LiBiCl2Br2 (space group Cmmm), sheet, 3 layers by PBE+D3(BJ) => ionization potential (IP) 6.77 eV
BaCu3O4 (space group Cmmm) by WC => near-Fermi-level density of states (DOS, window half-width ≈ 0.4 eV) 0.353 states/eV per atom
Ga10AlInP10As2 (space group P1), Si substituting for P (site 9 of 10), 1 in 10 by PET-MAD-S 1.6 (machine-learned potential) => substitution energy 1.15 eV
Ba2SnRuO6 (space group P4/mmm) by PBEsol => magnetic moment 0.10 μB per atom
C15 CsBi2, point defect Cd_Bi, sublattice concentration 1/16 by PBE => unit-cell edge length a 9.812 Å, ⟨d_NN⟩ (dopant site, 6-fold coordination) 3.472 Å, per-atom volume change ΔV/V_0 -0.292 %
ScVS2Se2 (space group P3m1), point defect S_Se^{×} (next to 3 Sc), periodic cell with 24 atoms by PBE+D3(BJ) => near-Fermi-level density of states (DOS, window half-width ≈ 0.4 eV) 0.516 states/eV per atom, spin polarisation near the Fermi level -7.50 %, net μ_spin per cell 3.472 Bohr magnetons, largest local spin magnetic moment μ_spin 0.781 Bohr magnetons
C15 HfZn2, point defect W_Hf, sublattice concentration 1/8 by r²SCAN+SOC => near-Fermi-level density of states (DOS, window half-width ≈ 0.4 eV) 0.797 states/eV per atom
Si3Sn2C (space group P321) by HSE06@PBE => calculated band gap 1.02 eV
ordered Hg0.5Zn0.5S (space group R3m) by PBEsol => calculated width of the largest electronic gap close to E_F 0.353 eV, calculated HOMO-LUMO gap 0.353 eV
TiSi4C5 (space group Cm) by MACE-MPA-0+D3(BJ) (machine-learned potential) => volume per atom 10.8 Å3/atom
SnO, sheet by PBEsol => ionization potential (IP) 5.46 eV
SnSSe (space group C2/m), two-dimensional structure, 2 layers thick by PBE+D3(BJ) => ionization potential (IP) 6.15 eV
MgZn2HgSe4 (space group Pmm2), S substituting for Se (next to 2 Hg and 2 Zn), 1 in 16 by PBE => unit-cell edge length a 4.167 Å, lattice parameter b 8.287 Å, c-axis lattice parameter 5.976 Å, ⟨d_NN⟩ (dopant site, 4-fold coordination) 2.497 Å, per-atom volume change ΔV/V_0 -0.888 %
(001) KSbO2 surface (space group C2/c), film thickness 9.2 Å by PBE+D3(BJ) (remark: doubtful: it includes the strain energy of another functional's geometry) => surface energy γ 0.48 J/m^2
zinc-blende GaSb (space group F-43m), point defect V_Ga^{×}, Sb-rich case, periodic cell with 32 atoms by PBEsol (remark: doubtful) => formation energy 1.10 eV
Mg2GeSiN4 (space group P21) by r2SCAN => unit-cell edge length a 5.387 Å, lattice parameter b 5.067 Å, c-axis lattice parameter 6.535 Å
(001) orthorhombic LaLuO3 surface, film thickness 11.6 Å by PBE+D3(BJ) (remark: doubtful: it includes the strain energy of another functional's geometry) => surface energy γ 1.52 J/m^2
MoReS2Te2 (space group Imm2), point defect V_S^{×} (next to 2 Mo and 1 Re), periodic cell with 24 atoms by AM05 => near-Fermi-level density of states (DOS, window half-width ≈ 0.4 eV) 0.422 states/eV per atom
SrCa2La (space group P4/mmm) by PBE => near-Fermi-level density of states (DOS, window half-width ≈ 0.4 eV) 1.481 states/eV per atom, VRH shear modulus G 12.02 GPa, VRH Young's modulus 30.51 GPa
SiSSe (space group P1) by PBEsol => volume per atom 23.6 Å3/atom
NbSnS4 (space group P2/m), two-dimensional structure, 4 layers thick by r²SCAN+D3(BJ) => cleaving energy 0.38 J/m^2
GeSi3C3Sn (space group Cm), point defect V_Ge^{×}, periodic cell with 32 atoms by revTPSS => near-Fermi-level density of states (DOS, window half-width ≈ 0.4 eV) 0.110 states/eV per atom
WAlN2 (space group P3m1), (11-20) surface, 8.9 Å film by PBEsol => near-Fermi-level density of states (DOS, window half-width ≈ 0.2 eV) 0.284 states/eV per atom
K2PtCl4 (space group P4/mmm), Se substituting for Cl, 1 in 16 by PBEsol => net μ_spin per cell 1 Bohr magnetons, largest local spin magnetic moment μ_spin 0.345 Bohr magnetons